HSE predicts that Fe on Mo's site beside O on S's site in free-standing monolayer 2H-MoS2 (remark: such sites, shapes and spins missed their lab check) has a nearest-neighbour Fe–O distance in charge state +1 of 2.21 angstrom, a Bader net charge on iron in charge state +1 of 1.07 e, a nearest-neighbour O–Mo distance in charge state +1 of 1.99 angstrom, a Bader net charge on oxygen in charge state +1 of -1.08 e, a nearest-neighbour Fe–O distance in charge state 0 of 2.10 angstrom and a Bader net charge on iron in charge state 0 of 1.23 e.
r²SCAN predicts that interstitial Fe in wurtzite BeO (P63mc) (remark: the guest may have taken a host atom's site) has a nearest-neighbour Fe–O distance, charge state +3 of 1.77 angstrom and a nearest-neighbour Fe–O distance, charge state +2 of 1.85 angstrom.